Calculated properties

We ran r2SCAN on BiAuO2 in P21/m and found that its mass density is 10.37 g/cm³ and its crystal binding energy relative to isolated atoms is 3.66 eV atom⁻¹.

We ran r²SCAN+rVV10 on ThPaSbTe in F-43m and found that its atomic volume is 27.6 Å³/atom.

We ran r2SCAN on LaHfNS2 in Pnma and found that its magnetization M is 0.00 μ_B/atom.

When RaAl4 in I4/mmm is calculated with r2SCAN, the electrical resistivity at 300 K is 25.1 μΩ cm.

When LuAl in Pbcm is calculated with r²SCAN+rVV10, the atomic volume is 21.6 Å³/atom.

We ran rev-vdW-DF2 on HfZrF8 in C2 and found that its mass density is 6.09 g/cm³ and its signed distance to the hull of all other phases (positive above) is 38 meV/atom.

We ran r2SCAN on ThHf in Pnma and found that its formation energy per atom is 0.14 eV atom⁻¹.

We ran HSE06 on Zr2SnO5 in P2_1/c and found that its theoretical energy band gap is 1.79 eV.

When AgCuWSe4 in I222 is calculated with r²SCAN+D4, the DOS effective mass of electrons mde is 2.46 m_e, the minimum energy separation to the next conduction band for states near the CBM is 0.09 eV, the m*e along the lightest axis is 1.48 m_e, the electron effective mass in the heaviest direction is 6.43 m_e, the energy separation to the next conduction band at the CBM is 0.09 eV and the density of states effective mass of holes mdh is 3.20 m_e.

We ran phonons alone in PBEsol, at 300 K on LaZn5 in P6/mmm and found that its electron MFP at 300 K is 6.5 nm.

We ran r2SCAN on KIO3 in Cm (remark: without LO-TO splitting) and found that its highest Γ-point phonon frequency is 798 cm^-1.

When CrSCl in I4_1md is calculated with r²SCAN+rVV10, the magnetization M is 1.00 μ_B/atom.

When BaGa3Ge in I4mm is calculated with r2SCAN, the mass density is 6.14 g/cm³, the signed distance to the hull of all other phases (positive above) is 38 meV/atom, the crystal binding energy relative to isolated atoms is 3.35 eV atom⁻¹ and the Fermi-level density of states is 0.20 per eV per atom.

We ran r²SCAN+rVV10 on SrZn5 in P6/mmm and found that its planar-surface αs is 32 %, its localized surface plasmon resonance quality factor −ε1/ε2 at 633 nm is 0.20, its spectral reflectance at 633 nm is 60 %, its T_vis (daylight, 10 nm thick film) is 17 % and its polarization contrast in reflectance at 633 nm is 8 points.

We ran DD-RSH-CAM with spin-orbit coupling on InSiHS in P2_1/m and found that its theoretical energy band gap is 1.66 eV.

When MgAl2 in I4/mmm is calculated with r2SCAN, the formation energy per atom is 0.03 eV atom⁻¹.

We ran crystal optics for second-harmonic generation (r²SCAN's bands, shifted to HSE06's gap) on CsSb3O4I2 in P1 (wavelength: 1064) and found that its spatial walk-off in the optimum phase-matching direction for SHG of 1064 nm light is 2.6 degrees, its optical birefringence at 1064 nm is 0.182 and its shortest phase-matching SHG output wavelength is 445 nm.

We ran r²SCAN+rVV10, averaged at 300 K on 1T-PtS2 and found that its direction-averaged hole mass is 0.78 m_e.

When Y3Se2I2 in R-3m is calculated with r²SCAN+rVV10, the mass density is 5.56 g/cm³, the signed distance to the hull of all other phases (positive above) is 26 meV/atom, the crystal binding energy relative to isolated atoms is 4.86 eV atom⁻¹ and the Fermi-level density of states is 0.58 per eV per atom.

We ran r²SCAN+rVV10 on CsSbB6O12 in R-3 and found that its magnetization M is 0.00 μ_B/atom.

When Mg(ClO2)2 in C2 is calculated with r2SCAN, the magnetization M is 0.00 μ_B/atom.

We ran r2SCAN on HfNbWMo3 in P4mm and found that its atomic volume is 16.9 Å³/atom.

When Ba5Nb2Pd4 in P4/mmm is calculated with PBEsol, the mass density is 5.93 g/cm³ and the Fermi-level density of states is 1.22 per eV per atom.

When LiYI3 in P6_322 is calculated with r²SCAN+rVV10, the energy width ΔE of the transparent range above the lowest plasmon resonance is 2.77 eV, the hyperbolic window width ΔE is 1.12 eV, the C* value in CIELAB colour space is 3, the color coordinate L* is 39, the a* (+ red, − green) is -1 and the CIELAB b* is -3.